Calculations on an isolated 0.41 nm thick (11-20) slab of Ru (P63/mmc) (3 monolayers, 300 K, transport along [0001], projected onto atomic spheres) with DFT-r2SCAN (remark: magnetic here, unlike the bulk, perhaps spuriously; functionals differ widely on its moments; very sensitive to the Fermi level) yield a relative contribution of atomic layer 1 from the top to the ballistic conductance of 26.5 % and a relative contribution of atomic layer 2 from the top to the ballistic conductance of 46.9 %.